{"compound": "α-cristobalite SiO2(101) with 4.9 single silanols per nm²", "system": "etch step (*O)SiF3 + HCl(g) → *OH + SiClF3(g) (HCl breaking the last Si-O back bond; once the site has reacted with 2 HF), 1.63 nm² cell", "method": "transition-state theory on RPBE//r2SCAN+rVV10", "remark": "r2SCAN+rVV10 missed its lab check on barriers", "log10 of the rate of crossing the barrier in s⁻¹ (from the gas at 1 Torr, per free site, 25 °C)": -23.8, "log10 of the rate of crossing the barrier in s⁻¹ (from the gas at 1 Torr, per free site, 250 °C)": -12.8, "log10 of the rate of crossing the barrier in s⁻¹ (from the gas at 1 Torr, per free site, 600 °C)": -6.8, "log10 of the rate constant of crossing the barrier in s⁻¹ (from the adsorbed state, 25 °C)": -16.4}
{"compound": "otherwise H-saturated Si(110)", "system": "reaction NH3(g) → NH2* + H* (dissociative adsorption) at two bonded surface atoms (bare Si and bare Si), 1.25 nm² cell", "method": "transition-state theory on HSE06-D3(BJ)//r2SCAN+rVV10", "remark": "r2SCAN+rVV10 missed its lab check on barriers", "log10 of the rate of crossing the barrier in s⁻¹ (from the gas at 1 Torr, per free site, 600 °C)": 4.7, "log10 of the rate of crossing the barrier in s⁻¹ (from the gas at 1 Torr, per free site, 800 °C)": 4.2, "log10 of the rate of crossing the barrier in s⁻¹ (from the gas at 1 Torr, per free site, 1000 °C)": 4.0, "log10 of the rate constant of crossing the barrier in s⁻¹ (from the adsorbed state, 400 °C)": 5.5, "log10 of the rate constant of crossing the barrier in s⁻¹ (from the adsorbed state, 600 °C)": 7.2, "log10 of the rate constant of crossing the barrier in s⁻¹ (from the adsorbed state, 800 °C)": 8.3}
{"compound": "(100)-oriented Si0.5Ge0.5 with a 2×1 surface whose dimer atoms each carry one H", "system": "etch step (*GeH)(*Si)2Si(OH) + H2O(g) → (*Si)2Si(OH)2 + *GeH2 (H2O breaking the Si-Ge dimer bond), at the Si that starts bonded to O at 1.66, Si at 2.35, Si at 2.36 and Ge at 2.47 Å, whose 2.47 Å bond breaks, 1.22 nm² cell", "method": "transition-state theory on HSE06-D3(BJ)//r2SCAN+rVV10", "remark": "r2SCAN+rVV10 missed its lab check on barriers; one random arrangement of the alloy", "log10 of the rate of crossing the barrier in s⁻¹ (from the gas at 1 Torr, per free site, 25 °C)": -11.5, "log10 of the rate of crossing the barrier in s⁻¹ (from the gas at 1 Torr, per free site, 250 °C)": -5.7, "log10 of the rate of crossing the barrier in s⁻¹ (from the gas at 1 Torr, per free site, 600 °C)": -2.5, "log10 of the rate constant of crossing the barrier in s⁻¹ (from the adsorbed state, 25 °C)": -8.0, "log10 of the rate constant of crossing the barrier in s⁻¹ (from the adsorbed state, 250 °C)": 0.4, "log10 of the rate constant of crossing the barrier in s⁻¹ (from the adsorbed state, 600 °C)": 4.8}
{"compound": "H/Ge(111)", "system": "reaction BCl3(g) + H* → BCl2* + HCl(g) (exchange with a surface group; the two bonds swap partners) at a surface Ge atom, 1.25 nm² cell", "method": "transition-state theory on RPBE//r2SCAN+rVV10", "remark": "not checked against measurements", "log10 of the rate of crossing the barrier in s⁻¹ (from the gas at 1 Torr, per free site, 300 °C)": -15.2, "log10 of the rate of crossing the barrier in s⁻¹ (from the gas at 1 Torr, per free site, 400 °C)": -12.6, "log10 of the rate of crossing the barrier in s⁻¹ (from the gas at 1 Torr, per free site, 500 °C)": -10.6}